Simulation summary

crystal; method; shortest Hf–N bond length between adsorbate and surface [Å]; shortest bond from adsorbate Hf to surface Hf [Å]; shortest N–Hf bond length between adsorbate and surface [Å]; longest Hf–N bond in the adsorbed species [Å]; intra-adsorbate C–N bond length [Å]; longest Hf–C bond in the adsorbed species [Å]
Hf(N(CH3)2)(NH2)Cp adsorbed on Hf/N-terminated HfN(100); rev-vdW-DF2; 2.24; 3.18; 2.23; 2.29; 1.47; 2.52